DFT results

We ran r2SCAN+rVV10, for the best-conducting or the mean polarisation on BaBi7Te2 [R-3m] and found that its energy of the lowest plasmon for the best-conducting or the mean polarisation is 12.94 eV.

We ran r2SCAN, for the best-conducting or the mean polarisation on AuPd₂Y [P4/mmm] (wavelength: 633, thickness: 10) and found that its energy of the lowest plasmon for the best-conducting or the mean polarisation is 8.55 eV.

When Ga₄Na [I4/mmm] (wavelength: 221, thickness: 10) is calculated with r2SCAN, for the best-conducting or the mean polarisation (remark: above a zero of ε1 at 1.38 eV that is too damped to count), the energy of the lowest plasmon for the best-conducting or the mean polarisation is 13.31 eV.

When NbPbS₂ [P6₃/mmc] is calculated with r2SCAN, for the best-conducting or the mean polarisation, the energy of the lowest plasmon for the best-conducting or the mean polarisation is 8.91 eV.

We ran r2SCAN, for the best-conducting or the mean polarisation on Sn₂Zn₁₇PbS₁₇ [P3m1] (wavelength: 555, thickness: 200) (remark: above a zero of ε1 at 0.86 eV that is too damped to count) and found that its energy of the lowest plasmon for the best-conducting or the mean polarisation is 16.80 eV.

When LuSiI [P-3m1] is calculated with r2SCAN+rVV10, for the best-conducting or the mean polarisation, the energy of the lowest plasmon for the best-conducting or the mean polarisation is 16.95 eV.

We ran PBEsol, for the best-conducting or the mean polarisation on SnLi₃ [Fm-3m] (wavelength: 555, thickness: 10) and found that its energy of the lowest plasmon for the best-conducting or the mean polarisation is 1.99 eV.

We ran r2SCAN, for the best-conducting or the mean polarisation on NiHf₆Si₂ [P-62m] and found that its energy of the lowest plasmon for the best-conducting or the mean polarisation is 18.57 eV.

We ran r2SCAN, for the best-conducting or the mean polarisation on Bi₂SrLiI [P4/nmm] and found that its energy of the lowest plasmon for the best-conducting or the mean polarisation is 14.22 eV.

When YZn5 [P6/mmm] is calculated with r2SCAN, for the best-conducting or the mean polarisation (remark: above a zero of ε1 at 1.13 eV that is too damped to count), the energy of the lowest plasmon for the best-conducting or the mean polarisation is 11.63 eV.

We ran r2SCAN, for the best-conducting or the mean polarisation on InHgBa [Imm2] and found that its energy of the lowest plasmon for the best-conducting or the mean polarisation is 7.57 eV.

We ran r2SCAN, for the best-conducting or the mean polarisation on InMgY [P-62m] and found that its energy of the lowest plasmon for the best-conducting or the mean polarisation is 12.10 eV.

When AlZnCu [P-3m1] is calculated with r2SCAN, for the best-conducting or the mean polarisation, the energy of the lowest plasmon for the best-conducting or the mean polarisation is 15.44 eV.

We ran PBEsol, for the best-conducting or the mean polarisation on Ac₂AsTe [P6₃/mmc] (wavelength: 633, thickness: 200) and found that its energy of the lowest plasmon for the best-conducting or the mean polarisation is 10.87 eV.

We ran r2SCAN, for the best-conducting or the mean polarisation on NaPtB [Pbam] and found that its energy of the lowest plasmon for the best-conducting or the mean polarisation is 16.70 eV.

When Al₂CoZr₆ [P-62m] is calculated with r2SCAN, for the best-conducting or the mean polarisation, the energy of the lowest plasmon for the best-conducting or the mean polarisation is 16.33 eV.

We ran r2SCAN+rVV10, for the best-conducting or the mean polarisation on Sn₃In₃Lu₂ [R-3m] and found that its energy of the lowest plasmon for the best-conducting or the mean polarisation is 13.35 eV.

We ran r2SCAN, for the best-conducting or the mean polarisation on HgTaS2 [Aem2] (wavelength: 1100, thickness: 10) and found that its energy of the lowest plasmon for the best-conducting or the mean polarisation is 2.08 eV.

When PbZnCa [P6₃mc] is calculated with r2SCAN, for the best-conducting or the mean polarisation (remark: above a zero of ε1 at 0.33 eV that is too damped to count), the energy of the lowest plasmon for the best-conducting or the mean polarisation is 11.59 eV.

When Mo₂VSiC [Cmcm] is calculated with r2SCAN, for the best-conducting or the mean polarisation, the energy of the lowest plasmon for the best-conducting or the mean polarisation is 23.70 eV.

We ran r2SCAN, for the best-conducting or the mean polarisation on MgPdIn [Pnma] and found that its energy of the lowest plasmon for the best-conducting or the mean polarisation is 12.71 eV.

When PtMgSr [Pnma] is calculated with r2SCAN, for the best-conducting or the mean polarisation, the energy of the lowest plasmon for the best-conducting or the mean polarisation is 6.89 eV.

We ran r2SCAN+rVV10, for the best-conducting or the mean polarisation on C15 Rh₂Lu [Fd-3m] and found that its energy of the lowest plasmon for the best-conducting or the mean polarisation is 10.22 eV.

We ran r2SCAN, for the best-conducting or the mean polarisation on Pt2CuAl4 [R-3m] and found that its energy of the lowest plasmon for the best-conducting or the mean polarisation is 2.35 eV.

We ran r2SCAN, for the best-conducting or the mean polarisation on PbPt₂Sb [P-6m2] and found that its energy of the lowest plasmon for the best-conducting or the mean polarisation is 14.19 eV.

When AlPd₂Ge [Fm-3m] is calculated with r2SCAN, for the best-conducting or the mean polarisation (remark: above a zero of ε1 at 3.80 eV that is too damped to count), the energy of the lowest plasmon for the best-conducting or the mean polarisation is 18.53 eV.

We ran r2SCAN+rVV10, for the best-conducting or the mean polarisation on half-Heusler BiNiMg (remark: above a zero of ε1 at 1.97 eV that is too damped to count) and found that its energy of the lowest plasmon for the best-conducting or the mean polarisation is 14.46 eV.

When Ag₂BaGe₂ [I4/mmm] is calculated with r2SCAN, for the best-conducting or the mean polarisation (remark: above a zero of ε1 at 3.38 eV that is too damped to count), the energy of the lowest plasmon for the best-conducting or the mean polarisation is 11.38 eV.

We ran r2SCAN, for the best-conducting or the mean polarisation on Cu₄Li₂Na₂S₅ [I-4m2] and found that its energy of the lowest plasmon for the best-conducting or the mean polarisation is 1.67 eV.

We ran r2SCAN, for the best-conducting or the mean polarisation on PbTl₂Ca [P4mm] and found that its energy of the lowest plasmon for the best-conducting or the mean polarisation is 11.24 eV.

We ran r2SCAN+rVV10, for the best-conducting or the mean polarisation on CuZrSi [Pnma] (remark: above a zero of ε1 at 0.78 eV that is too damped to count) and found that its energy of the lowest plasmon for the best-conducting or the mean polarisation is 17.97 eV.

We ran r2SCAN, for the best-conducting or the mean polarisation on SnInAu₂Li₄ [I-42d] and found that its energy of the lowest plasmon for the best-conducting or the mean polarisation is 2.70 eV.